First-principles data

Q: What does DFT-LDA give for cubic Si1 Ti1 [No. 225] (-1.5% biaxial strain in the (001) plane)?
A: The lowest ω_opt(Γ) (< 0 if imaginary) is 411.7 cm-1.

Q: What does PET-OMAD-S (machine-learned potential) give for rhombohedral Ba2 La1 O6 Ta1 [No. 148] (+4.5% biaxial strain in the (0001) plane)?
A: The lowest ω_opt(Γ) (< 0 if imaginary) is 68.40 cm-1.

Q: What does SevenNet-0+D3(BJ) (machine-learned potential) give for trigonal Cu2 Ga1 O4 Sc1 [No. 164]?
A: The lowest ω_opt(Γ) (< 0 if imaginary) is 36.24 cm-1.

Q: What does r²SCAN give for cubic aluminum arsenide (-3% biaxial strain in the (001) plane)?
A: The lowest ω_opt(Γ) (< 0 if imaginary) is 368.4 cm-1.

Q: What does PET-OMat-S (machine-learned potential) give for epsilon-FeSi [P213]?
A: The lowest ω_opt(Γ) (< 0 if imaginary) is 207.9 cm-1.

Task: estimate the PET-MAD-S 1.6 (machine-learned potential) result for MgZnSe2 [R3m] (+1.5% biaxial strain in the (0001) plane).
Answer: lowest ω_opt(Γ) (< 0 if imaginary) 57.26 cm-1

Q: What does PET-OMAD-S (machine-learned potential) give for rhombohedral C3 Si2 Ta3 Ti2 [No. 160]?
A: The lowest ω_opt(Γ) (< 0 if imaginary) is 23.65 cm-1.

Q: What does PET-MAD-S 1.6 (machine-learned potential) give for orthorhombic Ge7 Pb1 [No. 38]?
A: The lowest ω_opt(Γ) (< 0 if imaginary) is 32.08 cm-1.